Computed values

HfZrO$_{4}$ (Pc, monoclinic), nearest-neighbor W$_{\mathrm{Hf}}$–La$_{\mathrm{Zr}}$ pair, polar orthorhombic phase, Hf and Zr in alternate (001) planes, charge 0, spin 1/2, about C1 symmetry, nucleus: Hf with 7 O at 2.04 to 2.25 Å, 3.84 Å from the atom with the most spin by hybrid DFT (HSE06) (remark: hardly checked against measurements for such a metal; the isotropic part lacks core polarization) => isotropic hyperfine coupling constant of ¹⁷⁷Hf 4.24 MHz, dipolar ¹⁷⁷Hf hyperfine coupling constant T (A∥ = a$_{iso}$ + 2T) 0.43 MHz
polar orthorhombic HfO$_{2}$ (Pca2$_{1}$, orthorhombic), nearest-neighbor Y$_{\mathrm{Hf}}$–Ta$_{\mathrm{Hf}}$ pair, charge -1, spin 1/2, about C1 symmetry, nucleus: Hf with 7 O at 2.03 to 2.24 Å, 3.39 Å from the atom with the most spin by hybrid DFT (HSE06) (remark: hardly checked against measurements for such a metal; the electron may be partly the host's own; the isotropic part lacks core polarization) => isotropic hyperfine coupling constant of ¹⁷⁷Hf 8.02 MHz, dipolar ¹⁷⁷Hf hyperfine coupling constant T (A∥ = a$_{iso}$ + 2T) -0.29 MHz